DFT results

Task: estimate the DFT (r2SCAN) result for triclinic KSr15Ir8Ta8O48 (P1).
Answer: net moment 0.00 μB per atom

Task: estimate the DFT (r2SCAN) result for orthorhombic rubidium orthoborate (Cmcm).
Answer: calculated least direct gap 1.97 eV

Q: What does DFT (r2SCAN) give for CoMn3MoN5 (P63mc)?
A: The volume is 9.2 Å³ per atom.

Q: What does rev-vdW-DF2 give for monoclinic PtBr2F2 (P2_1/c)?
A: The volume is 20.1 Å³ per atom.

Q: What does r2SCAN+rVV10 give for the (010) surface of Hf3AgTe (Cmcm)?
A: The work function is 3.68 eV.

Q: What does DFT (r2SCAN) give for tetragonal Ta3W13SnSb (I4mm)?
A: The density is 16.91 g/cm³, the energy above competing phases is 85 meV/atom, the cohesive energy is 7.40 eV/atom and the states at Fermi level is 0.51 per eV per atom.

Task: estimate the DFT (r2SCAN) result for Ta3B2 (P4/mbm).
Answer: shear modulus 199 GPa and Young's modulus 481 GPa

Task: estimate the DFT-PBEsol result for tetragonal Ba2Sc5Al3O2 (I4/mmm).
Answer: energy of formation -1.22 eV per atom

Q: What does hybrid DFT (HSE06) give for tetragonal Sr29La2O32 (I4/mmm)?
A: The volume is 17.4 Å³ per atom.

Q: What does r2SCAN+rVV10 give for YGa3Te6 (P-31c)?
A: The shear modulus is 9 GPa and the Young's modulus is 22 GPa.

Task: estimate the DFT (r2SCAN) result for a neutral N monovacancy (V_N) in trigonal Li12Mg3Zr6N14 (P-3).
Answer: change of the net moment by a vacancy 0.00 μB

Task: estimate the r2SCAN+rVV10 result for orthorhombic ordered Ba0.75Sr0.25O2 (1 0 0) (Cmmm) (remark: from the mean of two faces 0.3 eV apart; the crystal distorts in a learned potential).
Answer: semilocal ionisation energy 4.74 eV and semilocal electron affinity 1.99 eV